DFT results

1. gas-phase DEA channel Ir(O2CH)2 + e⁻ → Ir(O2CH)⁻ (rearranged) + O2CH: ωB97M-V//ωB97X-D3(BJ) (remark: not checked against measurements; a ground state's spin is unsure) 0 K thermochemical limit for the reaction 3.14 eV
2. gas-phase ion-pair formation e⁻ + c-C3F6O → C3F5O⁺ (SMILES FC(F)(F)[C]1OC1(F)F) (rearranged) + F⁻ + e⁻, parent molecule: hexafluoropropylene oxide: PBE0-D3(BJ)//ωB97X-D3(BJ) (remark: not checked against measurements) 0 K thermochemical limit for the reaction 10.26 eV
3. the gas-phase ion-pair formation e⁻ + TaCl5(NHMe2) → TaCl4(NHMe2)⁺ + Cl⁻ + e⁻: B2GP-PLYP-D3(BJ)//ωB97X-D3(BJ) (remark: not checked against measurements) 0 K thermochemical limit for the reaction 6.73 eV
4. the gas-phase dissociative electron attachment e⁻ + Pd(PF3)2 → Pd(PF3) + PF3⁻: ωB97M-V//ωB97X-D3(BJ) (remark: not checked against measurements) 0 K thermochemical limit for the reaction 1.53 eV
5. dissociative electron capture by gaseous SiF2Br2 to give SiFBr2⁻ and atomic fluorine: r²SCAN-D4//ωB97X-D3(BJ) (remark: not checked against measurements) 0 K thermochemical limit for the reaction 3.69 eV
6. dissociative electron capture by gaseous ReO3(OH) to give ReO2(OH)⁻ and atomic oxygen: ωB97M-V//ωB97X-D3(BJ) (remark: not checked against measurements) 0 K thermochemical limit for the reaction 3.75 eV
7. gas-phase dissociative ionization e⁻ + c-Si5H10 → H9Si5 (SMILES [SiH]1[SiH2][SiH2][SiH2][SiH2]1) + H⁺ + 2 e⁻, parent molecule: cyclopentasilane: CCSD(T)//ωB97X-D3(BJ) (remark: not checked against measurements) 0 K thermochemical limit for the reaction 17.25 eV
8. dissociative electron capture by gaseous WSF3 to give WSF2⁻ and atomic fluorine: PBE0-D3(BJ)//ωB97X-D3(BJ) (remark: not checked against measurements) 0 K thermochemical limit for the reaction 3.25 eV
9. gas-phase dissociative electron attachment e⁻ + SiMe2Ph → SiMePh + CH3⁻: ωB97M-V//ωB97X-D3(BJ) (remark: not checked against measurements) 0 K thermochemical limit for the reaction 2.50 eV
10. Cl⁻ formation from gaseous PtCl(CO) by electron-induced ion-pair dissociation, leaving Pt(CO)⁺: CCSD(T)//ωB97X-D3(BJ) (remark: not checked against measurements) 0 K thermochemical limit for the reaction 8.75 eV
11. gas-phase dissociative ionization e⁻ + GaMe(NHMe) → Ga(NHMe)⁺ + CH3 + 2 e⁻: CCSD(T)//ωB97X-D3(BJ) (remark: not checked against measurements) 0 K thermochemical limit for the reaction 9.06 eV
12. gas-phase ion-pair formation e⁻ + SiMe3(OAc) → SiMe2(OAc)⁺ + CH3⁻ + e⁻: r²SCAN-D4//ωB97X-D3(BJ) (remark: not checked against measurements) 0 K thermochemical limit for the reaction 9.09 eV
13. dissociative electron capture by gaseous RuBr2(CO)4 to give RuBr(CO)4⁻ and atomic bromine: PBE0-D3(BJ)//ωB97X-D3(BJ) (remark: not checked against measurements) 0 K thermochemical limit for the reaction -0.18 eV
14. electron-induced gas-phase heterolysis of CF3CH2CHF2 to CHF2CH2⁺ and CF3⁻ with rearrangement of the cation, parent molecule: 1,1,1,3,3-pentafluoropropane: r²SCAN-D4//ωB97X-D3(BJ) (remark: not checked against measurements) 0 K thermochemical limit for the reaction 9.96 eV
15. the gas-phase ion-pair formation e⁻ + PCl2(OSiMe3) → PCl(OSiMe3)⁺ + Cl⁻ + e⁻: r²SCAN-D4//ωB97X-D3(BJ) (remark: not checked against measurements) 0 K thermochemical limit for the reaction 7.10 eV
16. F⁻ formation from gaseous TiF2(NH2) by electron-induced ion-pair dissociation, leaving TiF(NH2)⁺: PBE0-D3(BJ)//ωB97X-D3(BJ) (remark: not checked against measurements) 0 K thermochemical limit for the reaction 10.16 eV
17. WCl3(OH) + Cl⁻ channel of DEA to gaseous WCl4(OH): r²SCAN-D4//ωB97X-D3(BJ) (remark: not checked against measurements) 0 K thermochemical limit for the reaction -0.18 eV
18. gas-phase ion-pair formation e⁻ + MgHEt → MgEt⁺ + H⁻ + e⁻: PBE0-D3(BJ)//ωB97X-D3(BJ) (remark: not checked against measurements) 0 K thermochemical limit for the reaction 8.64 eV
19. gas-phase dissociative electron attachment e⁻ + AlH2(NMe3) → AlH(NMe3)⁻ (as loosely held pieces) + H: r²SCAN-D4//ωB97X-D3(BJ) (remark: not checked against measurements) 0 K thermochemical limit for the reaction 2.96 eV
20. process CS2(g) + e⁻ → CS(g) + S⁺(g) + 2e⁻: B2GP-PLYP-D3(BJ)//ωB97X-D3(BJ) (remark: not checked against measurements) 0 K thermochemical limit for the reaction 14.94 eV
21. the gas-phase dissociative ionization e⁻ + Rh(EtCp)(C2H4) → Rh(EtCp) + C2H4⁺ + 2 e⁻: r²SCAN-D4//ωB97X-D3(BJ) (remark: not checked against measurements) 0 K thermochemical limit for the reaction 12.33 eV
22. the gas-phase dissociative ionization e⁻ + ZnH(OtBu) → Zn(OtBu) + H⁺ + 2 e⁻: r²SCAN-D4//ωB97X-D3(BJ) (remark: not checked against measurements) 0 K thermochemical limit for the reaction 16.97 eV
23. dissociative electron capture by gaseous SiH3(CF3) to give SiH2(CF3)⁻ and atomic hydrogen: B2GP-PLYP-D3(BJ)//ωB97X-D3(BJ) (remark: not checked against measurements) 0 K thermochemical limit for the reaction 1.76 eV
24. gas-phase dissociative ionization e⁻ + Hf(OMe)3(SMe) → Hf(OMe)3⁺ + SMe + 2 e⁻: PBE0-D3(BJ)//ωB97X-D3(BJ) (remark: not checked against measurements) 0 K thermochemical limit for the reaction 9.75 eV
25. the gas-phase dissociative electron attachment e⁻ + WO(OH)2 → W(OH)2⁻ + O: r²SCAN-D4//ωB97X-D3(BJ) (remark: not checked against measurements) 0 K thermochemical limit for the reaction 7.48 eV
26. gas-phase electron-impact dissociative ionization Ni(CO)3(N2) + e⁻ → N2⁺ + Ni(CO)3 + 2e⁻: r²SCAN-D4//ωB97X-D3(BJ) (remark: not checked against measurements) 0 K thermochemical limit for the reaction 16.05 eV
27. electron-impact cracking of WF2Cl3 gas to WFCl3⁺ + F + 2e⁻: PBE0-D3(BJ)//ωB97X-D3(BJ) (remark: not checked against measurements) 0 K thermochemical limit for the reaction 12.67 eV
28. gas-phase dissociative electron attachment e⁻ + InMe(O2CH) → In(O2CH)⁻ + CH3: ωB97M-V//ωB97X-D3(BJ) (remark: not checked against measurements) 0 K thermochemical limit for the reaction 0.46 eV
29. CHClI + H⁻ channel of DEA to gaseous CH2ClI: CCSD(T)//ωB97X-D3(BJ) (remark: not checked against measurements) 0 K thermochemical limit for the reaction 3.35 eV
30. gas-phase ion-pair formation e⁻ + La(OMe)3 → La(OMe)2⁺ + OCH3⁻ + e⁻: ωB97M-V//ωB97X-D3(BJ) (remark: not checked against measurements) 0 K thermochemical limit for the reaction 7.91 eV
31. gas-phase electron-impact dissociative ionization HfH3(SH) + e⁻ → SH⁺ + HfH3 + 2e⁻: r²SCAN-D4//ωB97X-D3(BJ) (remark: not checked against measurements) 0 K thermochemical limit for the reaction 14.66 eV
32. electron-impact cracking of HfOF2 gas to HfF2⁺ + O + 2e⁻: r²SCAN-D4//ωB97X-D3(BJ) (remark: not checked against measurements) 0 K thermochemical limit for the reaction 14.59 eV